Computed values

1. N-covered InP(110) at a coverage of 4.1 N atoms/nm², starting from the clean surface, lateral cell area of 1.47 nm²: r²SCAN+rVV10 (remark: a rebuilt layer, which a real surface needn't reach; from a provisional projection) average ICOHP between added N and its bonded P neighbors (2 in all, at least one more than 0.6 Å above it) -10.15 eV, average N-P bond order (ICOBI) for added N bonded to 2 P (at least one of them more than 0.6 Å above the N) 1.03